HSE06 run on zinc oxide, interstitial Ag, Δμi = 0 for all elements, relative to the elemental phases (remark: a lower state may be missing; not checked against measurements) finished: E_form (EF at midgap) = 3.36 eV, lowest-formation-energy charge state at midgap = 1 e, E_f(q = +1, EF = E_VBM) = 2.09 eV
rev-vdW-DF2 with HSE06 band edges run on cubic dysprosium oxide, Si-for-O substitution, Δμi = 0 for all elements, relative to the elemental phases (remark: an unsure finite-size correction; the guest's 4f shell is frozen; not checked against measurements) finished: E_form (EF at midgap) = 6.46 eV, lowest-formation-energy charge state at midgap = 4 e
rev-vdW-DF2 with HSE06 band edges run on wurtzite GaN (P63mc), Ta on Ga's site, with the pure elements as reservoirs (remark: not checked against measurements) finished: E_form (EF at midgap) = -0.56 eV, lowest-formation-energy charge state at midgap = 2 e
HSE06 run on monoclinic HfO2 (P21/c), Ta on Hf's site, with the pure elements as reservoirs (remark: a hybrid suits this metal reservoir poorly; not checked against measurements) finished: E_form (EF at midgap) = 1.65 eV, lowest-formation-energy charge state at midgap = 1 e, E_f(q = +1, EF = E_VBM) = -1.19 eV, E_f(q = 0, EF = E_VBM) = 3.37 eV, E_f(q = -1, EF = E_VBM) = 8.55 eV
r2SCAN with HSE06 band edges run on alpha-aluminum fluoride, Si-for-Al substitution, Δμi = 0 for all elements, relative to the elemental phases (remark: not checked against measurements) finished: E_form (EF at midgap) = 2.48 eV, lowest-formation-energy charge state at midgap = 1 e
r2SCAN with HSE06 band edges run on lead zirconate (Pbam), Ag-for-Pb substitution, on the 4h site with 8 O neighbours at a mean 2.73 Å, elemental reservoirs (remark: not checked against measurements) finished: E_form (EF at midgap) = 1.86 eV, lowest-formation-energy charge state at midgap = -1 e
HSE06 run on ferroelectric lithium niobate (R3c), interstitial Ni, Δμi = 0 for all elements, relative to the elemental phases (remark: a lower state may be missing; a hybrid suits this metal reservoir poorly; not checked against measurements) finished: E_form (EF at midgap) = -0.89 eV, lowest-formation-energy charge state at midgap = 2 e, E_f(q = +4, EF = E_VBM) = -9.26 eV, E_f(q = +3, EF = E_VBM) = -7.72 eV, E_f(q = +2, EF = E_VBM) = -6.12 eV, E_f(q = +1, EF = E_VBM) = -1.72 eV
rev-vdW-DF2 with HSE06 band edges run on gallium arsenide, Pb-for-Ga substitution, Δμi = 0 for all elements, relative to the elemental phases (remark: not checked against measurements) finished: E_form (EF at midgap) = 1.76 eV, lowest-formation-energy charge state at midgap = 1 e
HSE06 run on ZnInGaO4 (R3m), Y on Zn's site, with the pure elements as reservoirs (remark: a hybrid suits this metal reservoir poorly; not checked against measurements) finished: E_form (EF at midgap) = -5.45 eV, lowest-formation-energy charge state at midgap = 1 e, E_f(q = +1, EF = E_VBM) = -6.97 eV
rev-vdW-DF2 with HSE06 band edges run on alpha-quartz silica (P3₂21), As-for-Si substitution, Δμi = 0 for all elements, relative to the elemental phases (remark: not checked against measurements) finished: E_form (EF at midgap) = 6.70 eV, lowest-formation-energy charge state at midgap = 0.00 e
HSE06 run on 4H-SiC (P63mc), interstitial Au, with the pure elements as reservoirs (remark: a lower state may be missing; not checked against measurements) finished: E_form (EF at midgap) = 9.85 eV, lowest-formation-energy charge state at midgap = 1 e, E_f(q = +1, EF = E_VBM) = 8.28 eV, E_f(q = -1, EF = E_VBM) = 12.83 eV
rev-vdW-DF2 with HSE06 band edges run on alpha-tin monoxide, interstitial F, Δμi = 0 for all elements, relative to the elemental phases (remark: an unsure finite-size correction; a lower state may be missing; not checked against measurements) finished: E_form (EF at midgap) = -2.33 eV, lowest-formation-energy charge state at midgap = -1 e
r2SCAN+rVV10 with HSE06 band edges run on In4AsP3 (P-43m), Si on P's site, an ordered alloy, with the pure elements as reservoirs (remark: not checked against measurements) finished: E_form (EF at midgap) = 1.73 eV, lowest-formation-energy charge state at midgap = -1 e
r2SCAN with HSE06 band edges run on Ta3N5 (Cmcm), interstitial C, with the pure elements as reservoirs (remark: a lower state may be missing; not checked against measurements) finished: E_form (EF at midgap) = 0.82 eV, lowest-formation-energy charge state at midgap = 4 e
r2SCAN with HSE06 band edges run on zinc-blende aluminum phosphide (F4̄3m), Ta-for-Al substitution, Δμi = 0 for all elements, relative to the elemental phases (remark: not checked against measurements) finished: E_form (EF at midgap) = 2.33 eV, lowest-formation-energy charge state at midgap = 1 e
HSE06 run on GeSi3 (P-4m2), interstitial W, an ordered alloy, with the pure elements as reservoirs (remark: a lower state may be missing; a hybrid suits this metal reservoir poorly; not checked against measurements) finished: E_form (EF at midgap) = 3.66 eV, lowest-formation-energy charge state at midgap = 0.00 e, E_f(q = +1, EF = E_VBM) = 3.32 eV, E_f(q = 0, EF = E_VBM) = 3.66 eV
r2SCAN+rVV10 with HSE06 band edges run on α-germanium selenide (Pnma), Ru-for-Ge substitution, Δμi = 0 for all elements, relative to the elemental phases (remark: not checked against measurements) finished: E_form (EF at midgap) = 1.01 eV, lowest-formation-energy charge state at midgap = 0.00 e
rev-vdW-DF2 with HSE06 band edges run on yttrium aluminum garnet (YAG), interstitial Na, Δμi = 0 for all elements, relative to the elemental phases (remark: a lower state may be missing; not checked against measurements) finished: E_form (EF at midgap) = 2.59 eV, lowest-formation-energy charge state at midgap = 1 e
HSE06 run on sinoite (disilicon dinitride oxide), H-for-N substitution, Δμi = 0 for all elements, relative to the elemental phases (remark: not checked against measurements) finished: E_form (EF at midgap) = 5.04 eV, lowest-formation-energy charge state at midgap = 0.00 e, E_f(q = +2, EF = E_VBM) = 1.05 eV, E_f(q = 0, EF = E_VBM) = 5.04 eV, E_f(q = -2, EF = E_VBM) = 14.93 eV
rev-vdW-DF2 with HSE06 band edges run on silicon, interstitial vanadium, Δμi = 0 for all elements, relative to the elemental phases (remark: a lower state may be missing; not checked against measurements) finished: E_form (EF at midgap) = 1.94 eV, lowest-formation-energy charge state at midgap = 0.00 e
r2SCAN with HSE06 band edges run on zinc selenide, P-for-Zn substitution, Δμi = 0 for all elements, relative to the elemental phases (remark: not checked against measurements) finished: E_form (EF at midgap) = 3.64 eV, lowest-formation-energy charge state at midgap = 1 e
rev-vdW-DF2 with HSE06 band edges run on 2H-molybdenum ditelluride, Re-for-Mo substitution, Δμi = 0 for all elements, relative to the elemental phases (remark: not checked against measurements) finished: E_form (EF at midgap) = 1.17 eV, lowest-formation-energy charge state at midgap = 1 e
rev-vdW-DF2 with HSE06 band edges run on Ge4Se3S (P-1), Cu on Ge's site, an ordered alloy, on the 2i site with 1 S + 2 Se neighbours at a mean 2.53 Å, with the pure elements as reservoirs (remark: not checked against measurements) finished: E_form (EF at midgap) = 0.45 eV, lowest-formation-energy charge state at midgap = -1 e
HSE06 run on ScAl₇N₈ (Cm), interstitial W, ordered alloy, chemical potentials referenced to the elemental phases (remark: a lower state may be missing; a hybrid suits this metal reservoir poorly; not checked against measurements) finished: E_form (EF at midgap) = 8.20 eV, lowest-formation-energy charge state at midgap = 2 e, E_f(q = +5, EF = E_VBM) = -1.79 eV, E_f(q = +4, EF = E_VBM) = -0.93 eV, E_f(q = +3, EF = E_VBM) = 0.58 eV, E_f(q = +2, EF = E_VBM) = 2.82 eV
r2SCAN with HSE06 band edges run on zinc-blende GeSi (F-43m), C on Si's site, with the pure elements as reservoirs (remark: not checked against measurements) finished: E_form (EF at midgap) = 2.40 eV, lowest-formation-energy charge state at midgap = 0.00 e
r2SCAN with HSE06 band edges run on HZO (P1̄), P-for-O substitution, ordered alloy, Wyckoff 2i, site environment 1 Hf + 2 Zr + 1 O, d_avg = 2.20 Å, all Δμ = 0 vs. the pure elements (remark: not checked against measurements) finished: E_form (EF at midgap) = 7.07 eV, lowest-formation-energy charge state at midgap = 3 e
rev-vdW-DF2 with HSE06 band edges run on rhombohedral antimony telluride (R3̄m), B-for-Sb substitution, Δμi = 0 for all elements, relative to the elemental phases (remark: an unsure finite-size correction; not checked against measurements) finished: E_form (EF at midgap) = 1.97 eV, lowest-formation-energy charge state at midgap = 0.00 e
rev-vdW-DF2 with HSE06 band edges run on gallium phosphide, vanadium-for-Ga substitution, Δμi = 0 for all elements, relative to the elemental phases (remark: not checked against measurements) finished: E_form (EF at midgap) = 1.08 eV, lowest-formation-energy charge state at midgap = 0.00 e
rev-vdW-DF2 with HSE06 band edges run on indium nitride, interstitial Co, Δμi = 0 for all elements, relative to the elemental phases (remark: an unsure finite-size correction; a lower state may be missing; not checked against measurements) finished: E_form (EF at midgap) = 1.48 eV, lowest-formation-energy charge state at midgap = 2 e
HSE06 run on beta-yttrium fluoride, Ge-for-Y substitution, Δμi = 0 for all elements, relative to the elemental phases (remark: a hybrid suits this metal reservoir poorly; not checked against measurements) finished: E_form (EF at midgap) = 9.15 eV, lowest-formation-energy charge state at midgap = -1 e, E_f(q = +1, EF = E_VBM) = 5.24 eV, E_f(q = -1, EF = E_VBM) = 14.28 eV, E_f(q = -2, EF = E_VBM) = 22.89 eV, E_f(q = -3, EF = E_VBM) = 32.28 eV
r2SCAN with HSE06 band edges run on cubic BAs (F-43m), C on As's site, with the pure elements as reservoirs (remark: not checked against measurements) finished: E_form (EF at midgap) = 1.57 eV, lowest-formation-energy charge state at midgap = -1 e
r2SCAN+rVV10 with HSE06 band edges run on t-tellurium, interstitial Al, Δμi = 0 for all elements, relative to the elemental phases (remark: an unsure finite-size correction; a lower state may be missing; not checked against measurements) finished: E_form (EF at midgap) = 0.70 eV, lowest-formation-energy charge state at midgap = 1 e